Calculated properties

At the HSE level, Co on the Al site in wurtzite AlN (charge -1, spin 3/2, about C3v symmetry, nucleus: Al with 4 N at 1.89 Å, 4.99 Å from the atom with the most spin) shows a ²⁷Al CQ of 0.54 MHz, a Voronoi spin population of the atom of 0.001 electrons and an atomic p spin population ρp (PAW sphere) of 0.001 electrons.
According to r²SCAN on HSE06 geometries, a pair made of Zr on the Al site and an interstitial H atom in corundum (Al2O3) (charge +1, spin 1/2, about C1 symmetry, nucleus: Al with 6 O at 1.83 to 2.04 Å, 3.36 Å from the atom with the most spin) (remark: this charge is never the stable one) has a ²⁷Al CQ of 3.31 MHz and a Voronoi spin population of the atom of 0.005 electrons.